Calculated properties

The reaction BuSH → SBu* + H* (by S-H scission, opening one of the surface's Si-O bonds; BuSH = butanethiol) on α-cristobalite SiO2(101) with 4.9 OCH3 per nm² (1.63 nm² cell) was studied in rev-vdW-DF2//r2SCAN+rVV10 (remark: r2SCAN+rVV10 missed its lab check on barriers), where its E_TS − E_IS, with the adsorbed state as initial state (IS) equals 1.86 eV and its transition-state energy relative to the separated reactants equals 1.44 eV. Within HSE06-D3(BJ)//r2SCAN+rVV10, the etch step Cl2(g) → Cl (on a further Si) + Cl (on a further Si), with the surface's Si-Si and Si-Si and Si-H parted (the first reaction of Cl2 near the Si-Si back bond of (*Si)2SiCl2; once the site has reacted with 1 HCl) on H-terminated Si(111) with one H per top-layer Si atom (surface unit cell of 1.15 nm²) (remark: r2SCAN+rVV10 missed its lab check on barriers; another bond may react more easily; its electronic state is in doubt) is found to have a forward activation barrier starting from the adsorbed reactant of 0.93 eV, a transition-state energy relative to the separated reactants of 0.66 eV, a transition-state energy relative to the final state, E_TS − E_FS of 1.63 eV and an overall barrier (largest rise from any state to a later one) of 0.93 eV. The etch step Cl2(g) → Cl (on the site's neighbour Ge and the site's own Ge) + Cl (on the site's own Ge), with the surface's Ge-Ge parted (the first reaction of Cl2 near the Ge-Si back bond of (*Ge)(*Si)GeCl2; once the site has reacted with 1 Cl2) on Si₀.₅Ge₀.₅(100)-2×1 with one Cl saturating the dangling bond of each dimer atom (at a site with one Ge that starts bonded to Cl at 2.18, Cl at 2.27, Si at 2.44 and Ge at 2.52 Å, 1.22 nm² cell) was studied in r2SCAN+rVV10 (remark: this method missed its lab check on barriers; another bond may react more easily; includes the strain of a crowded layer; one random arrangement of the alloy), where its E(TS) − E(adsorbed reactants) equals 0.56 eV, its transition-state energy relative to the separated reactants equals 0.34 eV, its back-reaction barrier equals 2.26 eV and its overall energy barrier (largest rise from any state to a later one) equals 0.56 eV. The etch step (*N)2SiF2 + H2O(g) → (*N)SiF2(OH) + *NH (H2O breaking the Si-N back bond; once the site has reacted with 1 HF; the site also has a dative bond to *NH2) on β-Si3N4(0001) with 6.0 OH and 6.0 NH per nm² (1.50 nm² cell) was studied in rev-vdW-DF2//r2SCAN+rVV10 (remark: r2SCAN+rVV10 missed its lab check on barriers; the surface is metastable, as it has a lower form), where its E(TS) − E(adsorbed reactants) equals 1.04 eV, its transition-state energy relative to the separated reactants equals 0.25 eV and its reverse barrier from an intermediate equals 0.29 eV. The reaction Mo(NtBu)2(NMe2)2 → Mo(NtBu)2(NMe2)* + NMe2* (Mo(NtBu)2(NMe2)2 = bis(tert-butylimido)bis(dimethylamido)molybdenum) on clean TiN(100) surface (1.78 nm² surface unit cell) was studied in optB88-vdW//r2SCAN+rVV10 (remark: r2SCAN+rVV10 missed its lab check on barriers), where its E_TS − E_IS, with the adsorbed state as initial state (IS) equals 1.32 eV and its transition-state energy relative to the separated reactants equals -2.62 eV. Within rev-vdW-DF2//r2SCAN+rVV10, the reaction O-H* + TaCl5 → O-TaCl4* + HCl (first ligand exchange) on hydroxylated monoclinic HfO2(001), with 7.6 bridging OH per nm² (1.06 nm² cell) (remark: r2SCAN+rVV10 missed its lab check on barriers; a lower path may exist) is found to have a surface reaction barrier from the adsorbed reactant, E_act of 0.67 eV, a transition-state energy relative to the separated reactants of -1.18 eV and an overall energy barrier including desorption (largest rise from any state to a later one) of 0.67 eV. The etch step CH3Cl(g) → CH3 (on 1 Ge) + Cl (on 1 Ge) (CH3Cl breaking its C-Cl bond) on clean p(2×2)-reconstructed Ge(100) surface with buckled dimers (surface unit cell of 1.28 nm²) was studied in RPBE//r2SCAN+rVV10 (remark: not checked against measurements), where its forward activation barrier starting from the adsorbed reactant equals 0.36 eV, its transition-state energy relative to the separated reactants equals 0.48 eV, its transition-state energy relative to the final state, E_TS − E_FS equals 2.05 eV and its overall barrier (largest rise from any state to a later one) equals 0.48 eV.